First-principles data

Compound  Space group  Method  Result
orthorhombic SrAu5Sb2  Immm  DFT-r2SCAN  ε2 at 0.5 eV excluding the intraband (Drude) term 35; ε2 at 0.75 eV excluding the intraband (Drude) term 41; ε2 at 1 eV excluding the intraband (Drude) term 31; ε2 at 1.25 eV excluding the intraband (Drude) term 20; ε2 at 1.5 eV excluding the intraband (Drude) term 19; ε2 at 2 eV excluding the intraband (Drude) term 20
cubic HfCo4Ir  F-43m  DFT-r2SCAN  ε2 at 3 eV excluding the intraband (Drude) term 22; ε2 at 5 eV excluding the intraband (Drude) term 7.5
orthorhombic Sr2GaGe  Amm2  DFT-r2SCAN  ε2 at 0.5 eV excluding the intraband (Drude) term 1.6; ε2 at 0.75 eV excluding the intraband (Drude) term 6.9; ε2 at 1 eV excluding the intraband (Drude) term 7.5; ε2 at 1.25 eV excluding the intraband (Drude) term 12; ε2 at 1.5 eV excluding the intraband (Drude) term 12; ε2 at 2 eV excluding the intraband (Drude) term 18
orthorhombic ScZr5  Cmmm  DFT-r2SCAN  ε2 at 3 eV excluding the intraband (Drude) term 15; ε2 at 5 eV excluding the intraband (Drude) term 6.3
tetragonal PrFeSi  P4/nmm  DFT-r2SCAN  ε2 at 0.5 eV excluding the intraband (Drude) term 72; ε2 at 0.75 eV excluding the intraband (Drude) term 37; ε2 at 1 eV excluding the intraband (Drude) term 26; ε2 at 1.25 eV excluding the intraband (Drude) term 22; ε2 at 1.5 eV excluding the intraband (Drude) term 19; ε2 at 2 eV excluding the intraband (Drude) term 14
cubic Ni6GaGe  Fm-3m  DFT-r2SCAN  ε2 at 3 eV excluding the intraband (Drude) term 8.7; ε2 at 5 eV excluding the intraband (Drude) term 7.8
monoclinic Ga5Al  P21/m  DFT-r2SCAN  ε2 at 3 eV excluding the intraband (Drude) term 12; ε2 at 5 eV excluding the intraband (Drude) term 1.7
Sr2ZnSn2  C2/m  DFT-r2SCAN  ε2 at 0.5 eV excluding the intraband (Drude) term 12; ε2 at 0.75 eV excluding the intraband (Drude) term 15; ε2 at 1 eV excluding the intraband (Drude) term 13; ε2 at 1.25 eV excluding the intraband (Drude) term 15; ε2 at 1.5 eV excluding the intraband (Drude) term 18; ε2 at 2 eV excluding the intraband (Drude) term 22
tetragonal MgNiZn2  I4/mmm  DFT-r2SCAN  ε2 at 0.5 eV excluding the intraband (Drude) term 5.5; ε2 at 0.75 eV excluding the intraband (Drude) term 12; ε2 at 1 eV excluding the intraband (Drude) term 16; ε2 at 1.25 eV excluding the intraband (Drude) term 39; ε2 at 1.5 eV excluding the intraband (Drude) term 27; ε2 at 2 eV excluding the intraband (Drude) term 27
trigonal InV2Cl6  P-31m  r2SCAN+U+rVV10  ε2 at 3 eV excluding the intraband (Drude) term 0.22; ε2 at 5 eV excluding the intraband (Drude) term 1.1
tetragonal Ti3Ir4In  P4/mmm  DFT-r2SCAN  ε2 at 3 eV excluding the intraband (Drude) term 26; ε2 at 5 eV excluding the intraband (Drude) term 12
Y2CuAu  Amm2  DFT-r2SCAN  ε2 at 3 eV excluding the intraband (Drude) term 5.6; ε2 at 5 eV excluding the intraband (Drude) term 4.4
orthorhombic Th2FeB10  Pbam  DFT-r2SCAN  ε2 at 0.5 eV excluding the intraband (Drude) term 36; ε2 at 0.75 eV excluding the intraband (Drude) term 25; ε2 at 1 eV excluding the intraband (Drude) term 20; ε2 at 1.25 eV excluding the intraband (Drude) term 12; ε2 at 1.5 eV excluding the intraband (Drude) term 10; ε2 at 2 eV excluding the intraband (Drude) term 12
hexagonal BaCaGa2Si2  P63/mmc  DFT-r2SCAN  ε2 at 0.5 eV excluding the intraband (Drude) term 14; ε2 at 0.75 eV excluding the intraband (Drude) term 14; ε2 at 1 eV excluding the intraband (Drude) term 18; ε2 at 1.25 eV excluding the intraband (Drude) term 10; ε2 at 1.5 eV excluding the intraband (Drude) term 7.5; ε2 at 2 eV excluding the intraband (Drude) term 13
tetragonal Ca2AgAu3Zn4  P-4m2  DFT-r2SCAN  ε2 at 0.5 eV excluding the intraband (Drude) term 113; ε2 at 0.75 eV excluding the intraband (Drude) term 71; ε2 at 1 eV excluding the intraband (Drude) term 42; ε2 at 1.25 eV excluding the intraband (Drude) term 25; ε2 at 1.5 eV excluding the intraband (Drude) term 20; ε2 at 2 eV excluding the intraband (Drude) term 9.2
tetragonal CaTiIr2Si  I-4m2  DFT-r2SCAN  ε2 at 0.5 eV excluding the intraband (Drude) term 34; ε2 at 0.75 eV excluding the intraband (Drude) term 25; ε2 at 1 eV excluding the intraband (Drude) term 20; ε2 at 1.25 eV excluding the intraband (Drude) term 26; ε2 at 1.5 eV excluding the intraband (Drude) term 19; ε2 at 2 eV excluding the intraband (Drude) term 10